DFT results

PBEsol+U gives tetragonal NbO (niobium(II) oxide) in P4/nmm a near-Fermi-level density of states (DOS, window half-width ≈ 0.2 eV) of 0.728 states/eV per atom and a mean Fermi velocity ⟨vF⟩ of 3.370 10⁵ m/s.
DFT-r2SCAN gives tetragonal FeLuSi in P4/nmm a near-Fermi-level density of states (DOS, window half-width ≈ 0.2 eV) of 0.675 states/eV per atom, a Hill-averaged shear modulus GH of 71.84 GPa, a Young's modulus (Voigt–Reuss–Hill average) of 179.0 GPa, an elastic modulus C11 of 247.1 GPa, an elastic modulus C12 of 70.31 GPa and an elastic modulus C13 of 70.37 GPa.
SCAN+rVV10 gives orthorhombic Ga4CoIrSc2 in Amm2 ((001) in-plane biaxial strain of +2%) (remark: doubtful: the average over energy may be far from the value at the Fermi level itself, and can even change the other way) a near-Fermi-level density of states (DOS, window half-width ≈ 0.2 eV) of 0.601 states/eV per atom.
DFT-PBEsol predicts that MnFe2Pt2Ni5 in P4/mmm has a near-Fermi-level density of states (DOS, window half-width ≈ 0.2 eV) of 1.282 states/eV per atom, a spin polarization near the Fermi level of -24.51 % and a highest spin moment of any atom of 3.142 μB.
DFT (LDA) predicts that TiNbSi4 in F222 (-3.6% uniaxial strain along [010]) has a near-Fermi-level density of states (DOS, window half-width ≈ 0.2 eV) of 0.260 states/eV per atom.
TPSS predicts that orthorhombic PtRh2Mo in Pmm2 (+2.25% [010] uniaxial strain) has a near-Fermi-level density of states (DOS, window half-width ≈ 0.2 eV) of 1.094 states/eV per atom and a mean Fermi velocity ⟨vF⟩ of 3.553 10⁵ m/s.
DFT (LDA) predicts that Ta2Nb7 in C2/m has a near-Fermi-level density of states (DOS, window half-width ≈ 0.2 eV) of 1.470 states/eV per atom.
DFT-PBEsol predicts that orthorhombic Sc4P3S in Cmmm ((100) in-plane biaxial strain of -0.8%) has a near-Fermi-level density of states (DOS, window half-width ≈ 0.2 eV) of 0.210 states/eV per atom, an energy difference ΔE with respect to the unstrained lattice of 1.668 meV/atom and a mean biaxial stress (tension positive) of -1.805 GPa.
DFT-PBEsol gives V in Im-3m (+2.25% uniaxial strain along [111], other dimensions held) a near-Fermi-level density of states (DOS, window half-width ≈ 0.2 eV) of 1.790 states/eV per atom, a mean Fermi velocity ⟨vF⟩ of 3.939 10⁵ m/s, an energy difference ΔE with respect to the unstrained lattice of 4.057 meV/atom and a stress along the uniaxial loading direction (positive for tension) of 4.763 GPa.
DFT (LDA) gives orthorhombic PtNiMo2 in Pmm2 (at p = 4 GPa) a near-Fermi-level density of states (DOS, window half-width ≈ 0.2 eV) of 0.795 states/eV per atom and a mean Fermi velocity ⟨vF⟩ of 3.390 10⁵ m/s.
HISS gives tetragonal VZr8 in I4/mmm (remark: not the ground state; doubtful) a near-Fermi-level density of states (DOS, window half-width ≈ 0.2 eV) of 1.327 states/eV per atom.
r2SCAN+SOC predicts that cubic W (wolfram) in Im-3m has a near-Fermi-level density of states (DOS, window half-width ≈ 0.2 eV) of 0.355 states/eV per atom, a mean Fermi velocity ⟨vF⟩ of 8.177 10⁵ m/s and an energy per atom referenced to the Pm-3n structure of -104.5 meV/atom.
AM05 gives hexagonal SnCuU in P6_3/mmc ((0001) in-plane biaxial strain of +3%) a near-Fermi-level density of states (DOS, window half-width ≈ 0.2 eV) of 1.387 states/eV per atom, a spin polarization near the Fermi level of 38.64 % and a highest spin moment of any atom of 2.422 μB.
DFT-r2SCAN gives rhombohedral Ni3Pt2Pd3 in R3m (at p = 16 GPa) a near-Fermi-level density of states (DOS, window half-width ≈ 0.2 eV) of 0.624 states/eV per atom, a spin polarization near the Fermi level of -35.64 % and a highest spin moment of any atom of 1.024 μB.
DFT-PBEsol predicts that tetragonal In3GaAs3Bi in P4/mmm has a near-Fermi-level density of states (DOS, window half-width ≈ 0.2 eV) of 0.536 states/eV per atom.
SCAN predicts that tetragonal Ag8Ni in I4/mmm (applied [001]–[100] shear of +2.25%) (remark: doubtful: the k-mesh, or the interpolation on it, may be too coarse) has a near-Fermi-level density of states (DOS, window half-width ≈ 0.2 eV) of 0.319 states/eV per atom.